DFT results

DD-r2SCAN gives a native O interstitial (O_i) in monoclinic HfO2 (P21/c) (total spin moment of 1 μB in the -1 charge state and 0 μB in the -2 charge state) (remark: one charge is never the lowest (negative U); such values missed their lab check) an emission width at 0 K (electron capture at charge -1) of 0.63 eV.

DD-r2SCAN predicts that Pd on a lattice site (Pd_Si) in Si-I (total spin moment of 1 μB in the +1 charge state and 0 μB in the 0 charge state) (remark: the spin is unsure; such values missed their lab check) has an emission width at 0 K (hole capture at charge 0) of 0.11 eV.

hybrid DFT (HSE06) gives Co on Si's site in 4H-SiC (P63mc) (on the hexagonal site of Si, net spin 3 μB at charge 0 and 4 μB at charge -1, in a metastable form at charge 0) (remark: the spin is unsure; such values missed their lab check) an emission width at 0 K (electron capture at charge 0) of 0.35 eV and an emission width at 0 K (hole capture at charge -1) of 0.32 eV.

DD-r2SCAN gives Pt on the Si site (Pt_Si) in beta-Si3N4 (P63/m) (total spin moment of 0 μB in the 0 charge state and 1 μB in the -1 charge state) (remark: a lower electronic state was found; such values missed their lab check) an emission width at 0 K (electron capture at charge 0) of 0.44 eV and an emission width at 0 K (hole capture at charge -1) of 0.45 eV.

hybrid DFT (HSE06) predicts that the vacancy–F complex (Vac_Ga–F_N) in hexagonal GaN (total spin moment of 1 μB in the +2 charge state and 2 μB in the +1 charge state) (remark: the spin is unsure; may be a broken-symmetry spin state; such values missed their lab check) has an emission width at 0 K (electron capture at charge +2) of 0.31 eV.